Simulation summary

orthorhombic Al2Cu (space group #71), (110) face, 11.3 Å film; GGA-PBEsol (remark: doubtful: it includes the strain energy of another functional's geometry); surface energy: 0.9 J/m²
MnP-type nickel monosilicide (space group #62), (001) face, 5.6 Å film; r²SCAN (remark: doubtful: it includes the strain energy of another functional's geometry); surface energy: 1.9 J/m²
trigonal GaAl5N6 (space group #157), (10-10) face, 9.4 Å film; PET-MAD-S 1.6 (machine-learned potential); surface energy: 2.5 J/m²
orthorhombic HfZr2N3 (space group #71), (001) face, 14.4 Å film; PET-OMAD-S (machine-learned potential); surface energy: 2.7 J/m²
MnCu5 (space group P2/m), (001) surface, 12.7 Å film; GGA-PBEsol (remark: doubtful: it includes the strain energy of another functional's geometry); surface energy: 1.9 J/m²
orthorhombic W2MoSi6 (space group #21), (001) face, 6.6 Å film; GGA-PBE; surface energy: 2.1 J/m²
tetragonal TiWRuCu (space group #99), (110) face, 4.4 Å film; MACE-MPA-0 (machine-learned potential); surface energy: 1.7 J/m²
Pt2Mo-type VNi2 (space group Immm), (110) surface, 6.1 Å film; PET-OMat-S (machine-learned potential); surface energy: 2.4 J/m²
PtNiSi (space group I-4m2), (100) surface, 3.9 Å film; GGA-PBEsol; surface energy: 1.8 J/m²
LiAgF4 (space group P21/c), (001) surface, 12.1 Å film; PET-MAD-S 1.6 (machine-learned potential); surface energy: 0.2 J/m²
trigonal NbMo2 (space group #164), (10-10) face, 7.7 Å film; r²SCAN; surface energy: 3.1 J/m²
rhombohedral PbSnSSe (space group #160), (11-20) face, 8.4 Å film; GGA-PBE (remark: doubtful: it includes the strain energy of another functional's geometry); surface energy: 0.2 J/m²
orthorhombic Fe3Pd (space group #65), (010) face, 6.3 Å film; GGA-PBE; surface energy: 1.8 J/m²
monoclinic Sn3SeTe2 (space group #12), (010) face, 13.1 Å film; r²SCAN; surface energy: 0.2 J/m²
trigonal In3NPAs (space group #156), (11-20) face, 6.0 Å film; GGA-PBEsol; surface energy: 0.6 J/m²
rock salt indium phosphide (space group #225), (001) face, 10.9 Å film; GGA-PBE; surface energy: 0.3 J/m²; vs experiment: InP (F-43m): surface energy = 0.86 J/m² ((110) face, fracture surface energy)
L10 AuAg, (110) face, 8.2 Å film; EAM (force field); surface energy: 1.0 J/m²
trigonal MgZnTe2 (space group #156), (11-20) face, 6.6 Å film; PBE+D3; surface energy: 0.4 J/m²
β-cesium chloride, (110) face, 7.5 Å film; WC; surface energy: 0.2 J/m²
hexagonal Ga2AuBi3 (space group #191), (11-20) face, 5.4 Å film; PBE+D3(BJ) (remark: doubtful: it includes the strain energy of another functional's geometry); surface energy: 0.5 J/m²
orthorhombic PdAuSn8 (space group #21), (010) face, 5.8 Å film; GGA-PBEsol; surface energy: 0.4 J/m²
wurtzite magnesium telluride, (10-10) face, 4.0 Å film; SevenNet-0 (machine-learned potential); surface energy: 0.2 J/m²
cubic BaPtSi (space group #198), (001) face, 9.9 Å film; CHGNet 0.3.0 (machine-learned potential); surface energy: 0.5 J/m²
monoclinic HZO (HfZrO4) (space group #11), (010) face, 5.4 Å film; GGA-PBEsol; surface energy: 1.7 J/m²
rock-salt RbH (space group Fm-3m), (110) surface, 12.6 Å film; PBE+D3(BJ) (remark: doubtful: it includes the strain energy of another functional's geometry); surface energy: 0.4 J/m²
monoclinic Ti6CN5 (space group #12), (010) face, 4.5 Å film; r²SCAN (remark: doubtful: it includes the strain energy of another functional's geometry); surface energy: 3.1 J/m²
trigonal Ga3AlAs4 (space group #156), (11-20) face, 10.0 Å film; TPSS (remark: doubtful: it includes the strain energy of another functional's geometry); surface energy: 0.5 J/m²
rutile CrO2 (space group P42/mnm), (100) surface, 4.4 Å film; LDA (remark: doubtful: it includes the strain energy of another functional's geometry); surface energy: 1.4 J/m²
cubic hafnium oxysulfide (HfOS) (space group #198), (001) face, 11.3 Å film; SevenNet-0 (machine-learned potential); surface energy: 1.3 J/m²
orthorhombic TaWMo (space group #42), (110) face, 6.6 Å film; GGA-PBE; surface energy: 3.3 J/m²
monoclinic InAl2GaAs3Sb (space group #8), (010) face, 4.2 Å film; GGA-PBEsol; surface energy: 0.5 J/m²
rhombohedral ScIn2GaN4 (space group #166), (11-20) face, 8.0 Å film; GGA-PBEsol; surface energy: 1.9 J/m²